Calculated properties

Sr2CaPd8Pt (R-3m); r²SCAN; Ca NQCC (absolute value): 2.97 MHz; highest nuclear quadrupole resonance frequency of calcium: 0.635 MHz
Sr2GaGeP (P2_1/m); r²SCAN+rVV10; Ge NQCC (absolute value): 14.7 MHz; highest nuclear quadrupole resonance frequency of germanium: 2.25 MHz; phosphorus electric field gradient (Vzz): -5.09 ×10²¹ V/m²; EFG asymmetry (P): 0.88
Rb3K4NaBr8 (R-3m); r²SCAN+rVV10; Na NQCC (absolute value): 0.229 MHz; highest nuclear quadrupole resonance frequency of sodium: 0.114 MHz
NaCd2AlO4 (I-42m); r²SCAN; O NQCC (absolute value): 2.45 MHz; highest nuclear quadrupole resonance frequency of oxygen: 0.704 MHz
Ta7Nb2Pd (P-1); r²SCAN; Pd NQCC (absolute value): 31.4 MHz; highest nuclear quadrupole resonance frequency of palladium: 8.41 MHz
BaMnRhAs2 (I-4m2); r²SCAN; Mn NQCC (absolute value): 14.5 MHz; highest nuclear quadrupole resonance frequency of manganese: 4.31 MHz; rhodium electric field gradient (Vzz): 3.40 ×10²¹ V/m²; EFG asymmetry (Rh): 0.38; arsenic electric field gradient (Vzz): -9.88 ×10²¹ V/m²; EFG asymmetry (As): 0.56
La2YGaO (P4/mmm); r²SCAN; O NQCC (absolute value): 0.283 MHz; highest nuclear quadrupole resonance frequency of oxygen: 0.085 MHz
CaScPd2Ga2 (P-3m1); r²SCAN; Sc NQCC (absolute value): 1.93 MHz; highest nuclear quadrupole resonance frequency of scandium: 0.414 MHz; palladium electric field gradient (Vzz): 9.14 ×10²¹ V/m²; EFG asymmetry (Pd): 0.00; Pd NQCC (absolute value): 146 MHz; highest nuclear quadrupole resonance frequency of palladium: 43.8 MHz
BaAg2GaAl (Imm2); r²SCAN; Ga NQCC (absolute value): 17.6 MHz; highest nuclear quadrupole resonance frequency of gallium: 8.82 MHz; aluminum electric field gradient (Vzz): 1.18 ×10²¹ V/m²; EFG asymmetry (Al): 0.34; Al NQCC (absolute value): 4.18 MHz; highest nuclear quadrupole resonance frequency of aluminum: 1.23 MHz
TiNiIn5 (P4/mmm); r²SCAN; Ni NQCC (absolute value): 1.06 MHz; highest nuclear quadrupole resonance frequency of nickel: 0.528 MHz
GeAsSe (C2/m); r²SCAN+rVV10; As NQCC (absolute value): 88.0 MHz; highest nuclear quadrupole resonance frequency of arsenic: 45.5 MHz; selenium electric field gradient (Vzz): -42.1 ×10²¹ V/m²; EFG asymmetry (Se): 0.36
scheelite-type potassium pertechnetate; r²SCAN; Tc NQCC (absolute value): 4.88 MHz; highest nuclear quadrupole resonance frequency of technetium: 0.814 MHz; oxygen electric field gradient (Vzz): 3.69 ×10²¹ V/m²; EFG asymmetry (O): 0.15; O NQCC (absolute value): 2.28 MHz; highest nuclear quadrupole resonance frequency of oxygen: 0.681 MHz